Formula	Symmetry	Case	Method	Remark	Result	experimental value
KSbS$_2$	P$\bar{3}$m1	-	r2SCAN	-	average electron effective mass 0.25 m_e	-
Sr2Ag2PAs	P-6m2	at 4 GPa	r2SCAN0	-	theoretical electronic band gap 1.64 eV	-
ScMgLa2 intermetallic	Pmm2, no. 25	-	PBEsol	-	mean atomic volume 28.3 A^3/atom	-
ordered Zr$_{0.5}$Ti$_{0.5}$Te$_3$	Pm	-	r2SCAN+rVV10	-	heat of formation -0.71 eV/atom	-
Ni2CuAl	Pmmm	-	LDA	doubtful: it includes the strain energy of another functional's geometry	total-energy difference E − E_P4/mmm 49.49 meV per atom	-
LaScAs (lanthanum scandium arsenide)	P4/nmm	using the SrScAs cell parameters	r2SCAN	-	near-Fermi-level density of states (DOS, window half-width ≈ 0.2 eV) 1.329 states/eV per atom; isotropically averaged Drude plasma energy 2.714 eV; Drude ħω_p (ab-plane component) 2.839 eV; ħω_p,c 2.444 eV; mean ρ$_0$ × λ over crystal directions 16.51 10⁻¹⁶ Ω m²; resistivity–mean free path product in the basal plane 15.88 10⁻¹⁶ Ω m²	-
Si-III	-	under 6 GPa pressure	PBEsol	-	lowest optical phonon frequency at Γ (imaginary shown as negative) 125.8 cm^-1	-
ZrTi$_3$B$_2$S$_2$	P3m1	-	r2SCAN-L	-	near-Fermi-level density of states (DOS, window half-width ≈ 0.2 eV) 0.506 states/eV per atom	-
In$_2$Ga$_2$S$_3$Se	Cm	(100) in-plane biaxial strain of +3%, no out-of-plane cell relaxation	SevenNet-0+D3(BJ) (machine-learned potential)	without LO-TO splitting	highest phonon wavenumber at q = 0 (without LO–TO splitting) 292 cm^-1	-
Ag2ZnGeTe2Se2	P1	-	vdW-DF-C09	-	hole effective mass (harmonic mean over directions) 0.169 m_e	-
monoclinic InAlGa2TeSe3	Cm	+0.8% (100) biaxial strain	HSE06+D3(BJ)	-	theoretical minimum direct band gap 1.281 eV; energy relative to the unstrained structure 1.067 meV per atom; mean biaxial stress (tension positive) 0.808 GPa	-
stannite Cu$_2$ZnSiS$_4$	I$\bar{4}$2m	-	vdW-DF2	without LO-TO splitting	highest phonon wavenumber at q = 0 (without LO–TO splitting) 440 cm^-1	-
BaCuAs$_2$ (barium copper arsenide)	R$\bar{3}$m	-	r2SCAN+SOC	doubtful	average v$_F$ 4.950 10⁵ m/s	-
IrGaS (iridium gallium sulfide)	Pmn2$_1$	-	mBJ	-	hole effective mass (harmonic mean over directions) 0.375 m_e	-
W$_4$Ru$_3$ intermetallic	R3m	using the W$_4$Mo$_3$ cell parameters	r2SCAN	-	near-Fermi-level density of states (DOS, window half-width ≈ 0.2 eV) 0.851 states/eV per atom	-
CoTeI	Pmmn	under 1 GPa pressure	r2SCAN+rVV10	-	a 3.761 Å; lattice parameter b 5.044 Å; lattice constant c 8.000 Å; mass density 6.860 g cm⁻³; mean distance to the closest neighbouring atom 2.541 Å; min. Co–1NN distance 2.524 Å	-
YNbO$_4$ (yttrium niobium oxide)	F$\bar{4}$3m	-	SevenNet-0+D3(BJ) (machine-learned potential)	-	G$_{VRH}$ 6.08 GPa; aggregate Young's modulus Y (VRH) 17.58 GPa; c$_{11}$ 59.39 GPa; c$_{12}$ 51.25 GPa; c$_{44}$ 7.95 GPa; Poisson's ratio (Voigt–Reuss–Hill average) 0.446	-
thallium tin triiodide (TlSnI3)	R-3, no. 148	-	rVV10	-	heat of formation -0.85 eV/atom	-
AlIn$_5$N$_6$ (aluminum indium nitride)	R3	-	r2SCAN	-	mass density 6.487 g cm⁻³; mean distance to the closest neighbouring atom 2.043 Å; a 6.014 Å; lattice constant c 16.80 Å; ⟨d⟩ from the In site to its 4 NNs 2.163 Å	-
Hf3TiCN3	Pmmm	-	PBEsol	without LO-TO splitting	highest phonon wavenumber at q = 0 (without LO–TO splitting) 655 cm^-1	-
SrCoO$_6$I	P312	-	PBEsol	-	theoretical minimum direct band gap 1.391 eV	-
MgCO$_3$	P321	+1% strain applied along the [0001] axis	r2SCAN	-	lowest optical phonon frequency at Γ (imaginary shown as negative) 127.3 cm^-1; κ$_l$,avg (300 K) 9.739 W/m·K; κ$_L$ (⊥ c, 300 K) 10.34 W/m·K; κ$_{ph}$ ∥ c at room temperature 8.530 W/m·K; mean phonon thermal conductivity κ$_{ph}$ at room temperature, excluding phonon-isotope scattering 9.850 W/m·K	unstrained MgCO3 (magnesite, R-3c): thermal conductivity = 5.83 W/(m K) (polycrystal, 298 K), thermal conductivity = 5.84 W/(m K) (293 K), thermal conductivity = 5.82 W/(m K) (298 K, natural)
CeOHI	R$\bar{3}$m	-	HSE06+D3(BJ)	-	theoretical minimum direct band gap 1.782 eV; hole effective mass (harmonic mean over directions) 1.026 m_e; G$_{VRH}$ 34.88 GPa; aggregate Young's modulus Y (VRH) 86.46 GPa; c$_{11}$ 168.4 GPa; c$_{12}$ 35.00 GPa	-
ordered Al0.25In0.25Ga0.5P0.75As0.25	No. 8	-	HISS	-	mean atomic volume 21.9 A^3/atom	-